DFT results

| Compound | Space group | Case | Functional | Remark | Result |
|---|---|---|---|---|---|
| amorphous In-Zn oxide (In:Zn = 1:2) | - | metal atom (of those within 4 Å) whose 1s level changes most at an O vacancy (charge +2) | LAK ΔSCF on r²SCAN geometries | not checked against measurements; a learned potential made the glass; without the cell's charged background, about 0.2 eV higher per unit of positive charge; some sites include a lasting rearrangement of the glass | Zn 2p BE shift vs. the defect-free film's Zn mean (average of 4 Zn sites) 0.75 eV; lowest shift in Zn 2p core-electron binding energy (ΔCEBE) among 4 zinc sites, measured from the zinc mean in the defect-free film 0.54 eV; Zn 2p chemical shift with respect to the average Zn 2p binding energy in the defect-free film, highest of 4 sites where that atom is zinc 1.09 eV |
| amorphous In-Zn oxide (In:Zn = 1:5) | - | Zn atom (neighbours O at 1.89, 1.95 and 2.01 Å; H at 1.71 Å; nearest metal Zn at 2.75 Å; 1.71 Å from the defect) at an O vacancy holding two H (charge 0; as two H on metals; the missing O was bonded to 1 In and 3 Zn; nearest metals Zn at 2.0 Å, Zn at 2.1 Å, In at 2.4 Å, Zn at 2.6 Å and Zn at 2.6 Å) | HSE06 ΔSCF on r²SCAN geometries | not checked against measurements; a learned potential made the glass | zinc 2p core-level binding energy minus its mean value in the film without defects 0.14 eV |
| amorphous In-Ga-Zn oxide (In:Ga:Zn = 5:1:3) | - | metal with a share of the trapped electrons at interstitial H (charge -1; with two electrons trapped on metals) | LAK ΔSCF on r²SCAN geometries | not checked against measurements; a learned potential made the glass; without the cell's charged background, about 0.2 eV higher per unit of positive charge; most sites may ionize in a larger cell; most sites include a lasting rearrangement of the glass; most sites are probably less stable than at charge +1 | Zn 2p BE shift vs. the defect-free film's Zn mean (average of 5 Zn sites) -0.05 eV; lowest shift in Zn 2p core-electron binding energy (ΔCEBE) among 5 zinc sites, measured from the zinc mean in the defect-free film -0.17 eV; Zn 2p chemical shift with respect to the average Zn 2p binding energy in the defect-free film, highest of 5 sites where that atom is zinc 0.08 eV |
| amorphous In-Zn oxide (In:Zn = 1:1) | - | Zn atom (neighbours O at 1.84, 1.87 and 1.91 Å; nearest metal Zn at 3.02 Å; 3.52 Å from the defect) at interstitial H (charge +1; as a hydroxyl; nearest metals Zn at 2.3 Å, Zn at 2.5 Å, In at 2.6 Å, Zn at 2.9 Å and In at 2.9 Å) | HSE06 ΔSCF on r²SCAN geometries | not checked against measurements; a learned potential made the glass; without the cell's charged background, about 0.2 eV higher per unit of positive charge | zinc 2p core-level binding energy minus its mean value in the film without defects 0.56 eV |
| InGaZnO4 | P2/m | Zn on Ga's site next to a vacancy of O, Ga and Zn ordered in rows, charge +1, on the O site with 2 Ga at 1.88 to 2.15 Å and 2 Zn at 1.97 Å, atom: Zn with 4 O at 1.94 to 2.08 Å, part of the defect | PBEsol ΔSCF on r²SCAN geometries | such values missed their lab check, which had only other elements | change in zinc 2p binding energy from its perfect-crystal value 0.74 eV |
| OZn | - | vacancy–H complex (Va_Zn–H_i), charge -1, atom: Zn with 4 O at 1.90 to 2.04 Å, 3.1 Å from the defect | r²SCAN ΔSCF | such values missed their lab check, which had only other elements | change in zinc 2p binding energy from its perfect-crystal value -0.66 eV; initial-state term of ΔE_B(Zn 2p) (defective minus perfect crystal) -0.65 eV; final-state relaxation contribution to the Zn 2p BE shift from the perfect-lattice value -0.01 eV |
| amorphous Ga-Zn oxide (Ga:Zn = 1:5) | - | Zn atom (with a share of the trapped electrons; neighbours O at 2.02, 2.03 and 2.10 Å; nearest metal Ga at 2.52 Å; 1.68 Å from the defect) at an O vacancy (charge 0; the missing O was bonded to 1 Ga and 2 Zn; nearest metals Ga at 1.6 Å, Zn at 1.7 Å, Zn at 2.4 Å, Zn at 2.8 Å and Zn at 2.8 Å) | r²SCAN ΔSCF | not checked against measurements; a learned potential made the glass | zinc 2p core-level binding energy minus its mean value in the film without defects -0.43 eV |
| amorphous In-Ga-Zn oxide (In:Ga:Zn = 2:1:1) | - | metal with a share of the trapped electrons at an O vacancy (charge 0) | r²SCAN ΔSCF | not checked against measurements; a learned potential made the glass; some sites may ionize in a larger cell | Zn 2p chemical shift with respect to the average Zn 2p binding energy in the defect-free film, highest of 5 sites where that atom is zinc 0.50 eV; Zn 2p binding energy shift scatter (1σ, 5 sites where the selected atom is Zn) 0.27 eV |
| amorphous Ga-Zn-O with Ga:Zn = 1:1 | - | Zn atom (with a share of the trapped electrons; neighbours O at 1.98, 1.98 and 2.29 Å; nearest metal Zn at 2.51 Å; 2.93 Å from the defect) at interstitial H (charge -1; as a hydroxyl; nearest metals Ga at 2.3 Å, Zn at 2.5 Å, Zn at 2.8 Å, Zn at 2.9 Å and Zn at 3.0 Å) | r²SCAN ΔSCF | not checked against measurements; a learned potential made the glass; metals trap two of the electrons, and in HSE06 such forms are almost never as stable as charge +1; includes a lasting rearrangement of the glass; without the cell's charged background, about 0.2 eV higher per unit of positive charge | zinc 2p core-level binding energy minus its mean value in the film without defects 0.10 eV |
| amorphous In-Ga-Zn oxide (In:Ga:Zn = 4:2:3) | - | Zn atom (neighbours O at 1.94, 1.97 and 1.99 Å; H at 1.70 Å; nearest metal In at 2.97 Å; 1.7 Å from the defect) at an O vacancy holding one H (charge +1; as H on metal; the missing O was bonded to 1 In, 1 Ga and 2 Zn; nearest metals Zn at 1.8 Å, Zn at 2.1 Å, In at 2.5 Å, Ga at 2.9 Å and Zn at 3.4 Å) | LAK ΔSCF on r²SCAN geometries | not checked against measurements; a learned potential made the glass; without the cell's charged background, about 0.2 eV higher per unit of positive charge | zinc 2p core-level binding energy minus its mean value in the film without defects 0.28 eV |
| a-In–Ga–Zn–O with cation ratio In:Ga:Zn = 1:3:2 | - | Zn atom (neighbours O at 1.98, 2.00, 2.02 and 2.07 Å; nearest metal Ga at 3.03 Å), defect-free, quenched sample 3 | LAK ΔSCF on r²SCAN geometries | not checked against measurements; a learned potential made the glass | zinc 2p core-level binding energy minus its mean value in the film without defects -0.18 eV |
| a-In–Ga–Zn–O with cation ratio In:Ga:Zn = 1:1:2 | - | Zn atom (neighbours O at 1.93, 1.94 and 1.99 Å; H at 1.72 and 1.90 Å; nearest metal Ga at 2.91 Å; 1.72 Å from the defect) at an O vacancy holding two H (charge 0; as two H on metals; the missing O was bonded to 2 In and 2 Zn; nearest metals Zn at 1.8 Å, In at 2.2 Å, In at 2.4 Å, Zn at 3.0 Å and Ga at 3.4 Å) | LAK ΔSCF on r²SCAN geometries | not checked against measurements; a learned potential made the glass | zinc 2p core-level binding energy minus its mean value in the film without defects -0.67 eV |
| amorphous In-Zn-O with In:Zn = 1:3 | - | Zn atom (with a share of the trapped electrons; neighbours O at 1.98, 2.01 and 2.01 Å; nearest metal Zn at 2.45 Å; 2.57 Å from the defect) at interstitial H (charge -1; as a hydroxyl; nearest metals Zn at 2.3 Å, Zn at 2.5 Å, Zn at 2.6 Å, In at 2.7 Å and Zn at 3.0 Å) | HSE06 ΔSCF on r²SCAN geometries | not checked against measurements; a learned potential made the glass; it may ionize in a larger cell; metals trap two of the electrons, and in HSE06 such forms are almost never as stable as charge +1; without the cell's charged background, about 0.2 eV higher per unit of positive charge | zinc 2p core-level binding energy minus its mean value in the film without defects -0.79 eV |
| a-In–Ga–Zn–O with cation ratio In:Ga:Zn = 2:3:1 | - | random atom, defect-free | LAK ΔSCF on r²SCAN geometries | not checked against measurements; a learned potential made the glass | Zn 2p core-level shift (CLS) averaged over 4 sites and referenced to the mean Zn binding energy in the defect-free film 0.17 eV; lowest Zn 2p core-level shift among 4 sites, relative to the mean Zn 2p binding energy of the defect-free film -0.02 eV; XPS binding-energy shift of Zn 2p from the zinc average in the defect-free film (highest value among 4 sites) 0.42 eV; site-to-site variation (1σ) in the Zn 2p core-level shift across 4 sites 0.19 eV |
| a-In–Ga–Zn–O with cation ratio In:Ga:Zn = 1:3:6 | - | Zn atom (neighbours O at 1.85, 1.88 and 1.91 Å; nearest metal Zn at 3.04 Å; 2.62 Å from the defect) at an O vacancy (charge +2; the missing O was bonded to 1 Ga and 3 Zn; nearest metals Ga at 2.1 Å, Zn at 2.4 Å, Zn at 2.4 Å, Zn at 2.6 Å and Zn at 2.9 Å) | HSE06 ΔSCF on r²SCAN geometries | not checked against measurements; a learned potential made the glass; includes a lasting rearrangement of the glass; without the cell's charged background, about 0.2 eV higher per unit of positive charge | zinc 2p core-level binding energy minus its mean value in the film without defects 0.49 eV |
| a-In–Ga–Zn–O with cation ratio In:Ga:Zn = 1:4:1 | - | Zn atom (neighbours O at 1.94, 1.95, 2.26 and 2.36 Å; H at 1.58 Å; nearest metal Ga at 2.92 Å; 1.58 Å from the defect) at interstitial H (charge -1; as H on metal; nearest metals Zn at 1.6 Å, Ga at 1.8 Å, Ga at 2.7 Å, Ga at 3.4 Å and Ga at 3.4 Å) | HSE06 ΔSCF on r²SCAN geometries | not checked against measurements; a learned potential made the glass; usually not the lowest form at this charge; without the cell's charged background, about 0.2 eV higher per unit of positive charge | zinc 2p core-level binding energy minus its mean value in the film without defects -0.12 eV |
| a-In–Ga–Zn–O with cation ratio In:Ga:Zn = 2:1:2 | - | Zn atom (neighbours O at 1.97, 1.99 and 2.05 Å; H at 1.63 Å; nearest metal Zn at 2.85 Å; 1.63 Å from the defect) at an O vacancy holding two H (charge 0; as two H on metals; the missing O was bonded to 1 In, 1 Ga and 2 Zn; nearest metals Zn at 2.0 Å, Zn at 2.0 Å, Ga at 2.5 Å, In at 2.8 Å and Zn at 3.1 Å) | r²SCAN ΔSCF | not checked against measurements; a learned potential made the glass; includes a lasting rearrangement of the glass | zinc 2p core-level binding energy minus its mean value in the film without defects 0.67 eV |
| a-In–Ga–Zn–O with cation ratio In:Ga:Zn = 3:1:2 | - | Zn atom (neighbours O at 1.87, 1.92, 2.02 and 2.05 Å; nearest metal In at 2.92 Å), defect-free, quenched sample 6 | HSE06 ΔSCF on r²SCAN geometries | not checked against measurements; a learned potential made the glass | zinc 2p core-level binding energy minus its mean value in the film without defects 0.31 eV |
| amorphous In-Ga-Zn oxide (In:Ga:Zn = 2:2:1) | - | Zn atom (with a share of the trapped electrons; neighbours O at 1.95, 2.12 and 2.29 Å; nearest metal Zn at 2.50 Å; 2.57 Å from the defect) at interstitial H (charge -1; as a hydroxyl; nearest metals Ga at 2.4 Å, Zn at 2.6 Å, Zn at 2.6 Å, In at 2.8 Å and Ga at 2.9 Å) | HSE06 ΔSCF on r²SCAN geometries | not checked against measurements; a learned potential made the glass; it may ionize in a larger cell; metals trap two of the electrons, and in HSE06 such forms are almost never as stable as charge +1; without the cell's charged background, about 0.2 eV higher per unit of positive charge | zinc 2p core-level binding energy minus its mean value in the film without defects -0.28 eV |
| a-In–Ga–Zn–O with cation ratio In:Ga:Zn = 10:1:1 | - | Zn atom (neighbours O at 2.01, 2.04, 2.05, 2.17 and 2.18 Å; nearest metal In at 2.98 Å), defect-free, quenched sample 2 | HSE06 ΔSCF on r²SCAN geometries | not checked against measurements; a learned potential made the glass | zinc 2p core-level binding energy minus its mean value in the film without defects 0.19 eV |
| amorphous In-Ga-Zn oxide (In:Ga:Zn = 1:1:4) | - | nearest metal to an H on metal at an O vacancy holding two H (charge 0) | HSE06 ΔSCF on r²SCAN geometries | not checked against measurements; a learned potential made the glass; some sites include a lasting rearrangement of the glass | Zn 2p BE shift vs. the defect-free film's Zn mean (average of 5 Zn sites) 0.18 eV; lowest shift in Zn 2p core-electron binding energy (ΔCEBE) among 5 zinc sites, measured from the zinc mean in the defect-free film -0.21 eV; Zn 2p chemical shift with respect to the average Zn 2p binding energy in the defect-free film, highest of 5 sites where that atom is zinc 0.48 eV; Zn 2p binding energy shift scatter (1σ, 5 sites where the selected atom is Zn) 0.29 eV |
| non-crystalline Al2O3 layer over a non-crystalline In3GaZn2O8 underlayer | - | Zn atom (bonded to 2 O at 1.92 to 2.04 Å and 1 In at 2.60 Å; 1.5 Å from the defect's centre; 2.5 Å into the amorphous In3GaZn2O8 from the interface) at an O vacancy (charge 0; 2.8 Å into the amorphous In3GaZn2O8 from the interface) in a stack | r²SCAN ΔSCF on HSE06 geometries | atoms' shifts narrowly missed their lab check; one small model of the interface; includes a wider rearrangement of the stack | ΔBE(Zn 2p) vs. the interior mean of defect-free amorphous In3GaZn2O8 0.03 eV |
| non-crystalline Al2O3 layer over a non-crystalline InGaZnO4 underlayer | - | Zn atom (bonded to 3 O at 1.89 to 2.07 Å and 1 F at 2.09 Å; bonded to the added F; 1.8 Å into the amorphous InGaZnO4 from the interface) at an O vacancy with added F (charge +1; 2.3 Å into the amorphous InGaZnO4 from the interface) in a stack | PBEsol ΔSCF on HSE06 geometries | atoms' shifts narrowly missed their lab check; one small model of the interface | ΔBE(Zn 2p) vs. the interior mean of defect-free amorphous InGaZnO4 0.81 eV; Zn 2p core-level shift in the initial-state approximation, relative to the average for atoms inside the amorphous InGaZnO4 in the absence of the defect 0.54 eV; final-state shift ΔE_FS(Zn 2p) vs. the mean line inside a-InGaZnO4 without the defect 0.27 eV |